Calculated properties

compound & symmetry & system & functional & remark & ⁵⁷Fe principal HFCC (least of the three by magnitude) [MHz] & ⁵⁷Fe hyperfine principal value of intermediate magnitude [MHz] & largest-magnitude principal component of A(⁵⁷Fe) [MHz] & core spin-polarisation part of the isotropic HFCC a$_{iso}$ of ⁵⁷Fe [MHz] \\
\hline
GaN & - & defect pair of Fe at the Ga position and Cd at the Ga position (FeGa–CdGa), charge 0, spin 2, about C1 symmetry, nucleus: Fe with 4 N at 1.85 to 1.96 Å, part of the defect and with the most spin & HSE06 & transition-metal guests' couplings missed their lab check; the orbital term is left out, and may be large & -11.3 & -15.5 & -17.4 & -31.3 \\
cubic Y$_{2}$O$_{3}$ & Ia$\bar{3}$, cubic & Fe at the Y position (FeY), charge +2, spin 3/2, on the Y site with 6 O at a mean 2.28 Å, about S6 symmetry, nucleus: Fe with 6 O at 1.94 Å, part of the defect and with the most spin & HSE06 & transition-metal guests' couplings missed their lab check; the orbital term is left out, and may be large & -13.1 & -14.6 & -14.6 & -38.1 \\